Calculated properties

MACE-MPA-0 (machine-learned potential) run on ordered Sn0.25Ge0.5Si0.25O2 (P-4, #81) finished: lowest optical phonon at the zone centre (negative if imaginary) = 29.72 cm⁻¹
MACE-MPA-0 (machine-learned potential) run on AgIn3P2Se2 (P-4m2) finished: lowest optical phonon at the zone centre (negative if imaginary) = 29.74 cm⁻¹